DFT results

When CaAlGeF (space group P4/nmm) (at 300 K) is calculated with r²SCAN, the phononic part of the thermal conductivity is 5.5 W/m·K, the isotope-pure lattice thermal conductivity (LTC) is 5.6 W/m·K, the lattice thermal conductivity at a grain size of 100 nm is 4.3 W/m·K, the thermal diffusivity due to phonons is 2.6 mm²/s, the isochoric heat capacity per unit volume is 2.10 MJ/(m³ K) and the heat-capacity-weighted anharmonic phonon linewidth as a percentage of frequency is 1.8. When YBi₂O₄I (space group P4/mmm) (T = 600 K) is calculated with r²SCAN, the phononic part of the thermal conductivity is 2.9 W/m·K, the isotope-pure lattice thermal conductivity (LTC) is 2.9 W/m·K, the lattice thermal conductivity at a grain size of 100 nm is 2.5 W/m·K, the thermal diffusivity due to phonons is 1.3 mm²/s, the isochoric heat capacity per unit volume is 2.15 MJ/(m³ K) and the heat-capacity-weighted anharmonic phonon linewidth as a percentage of frequency is 7.0. We ran r²SCAN+U on La2TiVO6 (space group P21/c) (at 300 K) and found that its a-axis phonon thermal conductivity κ_ph is 5.1 W/m·K, its lattice thermal conductivity along the b axis is 4.1 W/m·K and its c-axis lattice thermal conductivity is 5.4 W/m·K. When ZnGeTeO6 (space group P312) (at 600 K) is calculated with r²SCAN, the a-axis phonon thermal conductivity κ_ph is 4.1 W/m·K, the lattice thermal conductivity along the b axis is 4.1 W/m·K and the c-axis lattice thermal conductivity is 2.8 W/m·K. We ran r²SCAN+rVV10 on Ba₂SrCaSe₄ (space group P2/m) (T = 600 K) and found that its a-axis phonon thermal conductivity κ_ph is 2.2 W/m·K, its lattice thermal conductivity along the b axis is 2.5 W/m·K and its c-axis lattice thermal conductivity is 2.2 W/m·K. We ran r²SCAN on Ag3GeP7 (space group P21/m) (at 600 K) and found that its a-axis phonon thermal conductivity κ_ph is 1.3 W/m·K, its lattice thermal conductivity along the b axis is 1.2 W/m·K and its c-axis lattice thermal conductivity is 1.0 W/m·K. We ran r²SCAN on PbFCl-type LaSF (T = 600 K) and found that its a-axis phonon thermal conductivity κ_ph is 2.4 W/m·K, its lattice thermal conductivity along the b axis is 2.4 W/m·K and its c-axis lattice thermal conductivity is 2.2 W/m·K. When orthorhombic LuFeO₃ (space group Pnma) (T = 300 K) is calculated with r²SCAN+U, the a-axis phonon thermal conductivity κ_ph is 4.9 W/m·K, the lattice thermal conductivity along the b axis is 4.2 W/m·K and the c-axis lattice thermal conductivity is 4.8 W/m·K. We ran r²SCAN on Y(CN2)F (space group P21/m) (at 600 K) and found that its a-axis phonon thermal conductivity κ_ph is 3.6 W/m·K, its lattice thermal conductivity along the b axis is 3.6 W/m·K and its c-axis lattice thermal conductivity is 2.8 W/m·K. When YVOSe₂ (space group C2/m) (T = 300 K) is calculated with r²SCAN, the a-axis phonon thermal conductivity κ_ph is 3.2 W/m·K, the lattice thermal conductivity along the b axis is 4.1 W/m·K and the c-axis lattice thermal conductivity is 2.6 W/m·K. When SrCaGaGeN (space group P2₁/m) (T = 600 K) is calculated with r²SCAN, the phononic part of the thermal conductivity is 1.9 W/m·K, the isotope-pure lattice thermal conductivity (LTC) is 1.9 W/m·K, the lattice thermal conductivity at a grain size of 100 nm is 1.5 W/m·K, the thermal diffusivity due to phonons is 1.0 mm²/s, the isochoric heat capacity per unit volume is 1.85 MJ/(m³ K) and the heat-capacity-weighted anharmonic phonon linewidth as a percentage of frequency is 4.8. We ran r²SCAN+U on melilite-type Ba₂MnSi₂O₇ (T = 300 K) and found that its phononic part of the thermal conductivity is 2.5 W/m·K, its isotope-pure lattice thermal conductivity (LTC) is 2.5 W/m·K, its lattice thermal conductivity at a grain size of 100 nm is 1.7 W/m·K, its thermal diffusivity due to phonons is 1.3 mm²/s, its isochoric heat capacity per unit volume is 1.92 MJ/(m³ K) and its heat-capacity-weighted anharmonic phonon linewidth as a percentage of frequency is 2.7.